First-principles data

We ran vdW-DF on Ti₄HfCN₄ in R3m, No. 160 (uniaxial strain ∥ [112̄0]: +2%) and found that its calculated band gap is 0.0 eV.
When CsCl-type MgPd in Pm-3m is calculated with AM05, the calculated band gap is 0.0 eV.
We ran PBEsol on caesium iodide in Pm3̄m, No. 221 (in the CsBr lattice) and found that its calculated band gap is 3.7 eV. Measurements on CsI (Pm-3m) find a band gap of 6.0 eV (approximate, undoped).
We ran GW (G₀W₀@PBE) on GaAlAs₂ in P3m1, No. 156 and found that its calculated band gap is 1.7 eV.